Computed values

amorphous InGaZnO4 generated with a cooling rate of 270 K/ps, 9 O atoms (those within 4 Å of the defect) at an O vacancy (charge +2; the missing O was bonded to 3 In and 1 Ga; nearest metals In at 2.2 Å, In at 2.3 Å, Ga at 2.3 Å, In at 2.7 Å and In at 3.4 Å) by DFT-r2SCAN (remark: not checked against measurements; a learned potential made the glass; the structure isn't a minimum in HSE06; without the cell's charged background, about 0.2 eV higher per unit of positive charge) => mean initial-state ΔEB(O 1s) relative to the same atoms with no defect 0.32 eV